Calculated properties

formula	space group	system	functional	remark	r2SCAN Boltzmann-transport lattice thermal conductivity κ_lat at 300 K, averaged over x, y and z, with the mass of one element artificially changed [W/m·K]	lattice thermal conductivity along the most conductive direction at 300 K (BTE, r2SCAN, atomic mass of one element changed) [W/m·K]	smallest principal component of the lattice thermal conductivity tensor at 300 K from the Boltzmann transport equation with r²SCAN and a modified mass for one element [W/m·K]	ratio of maximum to minimum directional lattice thermal conductivity at 300 K from the Boltzmann transport equation with r2SCAN and an altered atomic mass for one element	r2SCAN BTE isotope-pure κ_ph at T = 300 K, averaged over directions, with one element assigned a different mass [W/m·K]	r²SCAN BTE mode-averaged phonon linewidth normalized by frequency at 300 K with mass substitution on one element [%]
Lu4HfGe2O12	C2/m	temperature: 300, mass of: Hf, mass: 91.2	Boltzmann equation in r2SCAN, with Hf's mass set to 91.2	-	12.04	12.94	11.17	1.16	12.11	1.35
BeGa2GeN4	I-42m	temperature: 300, mass of: Be, mass: 65.4	Boltzmann equation in r2SCAN+rVV10, with Be's mass set to 65.4	-	63.73	65.05	63.07	1.03	68.04	0.41
PtAl2Te4	I4/m	temperature: 300, mass of: Al, mass: 69.7	Boltzmann equation in r2SCAN+rVV10, with Al's mass set to 69.7	relaxed again to a volume 9% larger than its try's	6.42	6.53	6.20	1.05	6.50	0.80
Cu6As4S9	P21	temperature: 300, mass of: Cu, mass: 200.0	Boltzmann equation in r2SCAN+rVV10, with Cu's mass set to 200	-	1.73	1.83	1.55	1.18	1.74	2.68